DFT results

Compound & Case & Functional & Remark & C_Q (e²qQ/h) of ¹¹⁵In [MHz] & Quadrupolar asymmetry parameter η$_{Q}$ \\
\hline
amorphous InGaZnO$_{4}$ with a low mass density of 4.75 g cm⁻³ & In atom (with a share of the trapped electrons; neighbours O at 2.11, 2.18, 2.19 and 2.39 Å; nearest metal In at 2.72 Å; 3.56 Å from the defect) at interstitial H (charge -1; as a hydroxyl; nearest metals Ga at 2.4 Å, Zn at 2.6 Å, In at 2.8 Å, Zn at 3.3 Å and Zn at 3.4 Å) & DFT-r2SCAN & such values missed their lab check, which had only other elements; a learned potential made the glass; metals trap two of the electrons, and in HSE06 such forms are almost never as stable as charge +1; includes a lasting rearrangement of the glass & -302 & 0.54 \\